First-principles data

With DFT (PBE), we obtain for W3Mo5N8 (Cm) (+1% uniaxial strain along [001]) an average volume per atom of 10.2 Å^3/atom. With GFN1-xTB (tight binding), we obtain for PbSi3C2Ge2 (P3m1) an average volume per atom of 17.3 Å^3/atom. Calculations on Cu2NiCo2 (R3m) with DFT (PBEsol) yield an average volume per atom of 10.7 Å^3/atom. With PET-OMat-S (machine-learned potential), we obtain for TaSi4C5 (P3m1) an average volume per atom of 11.2 Å^3/atom.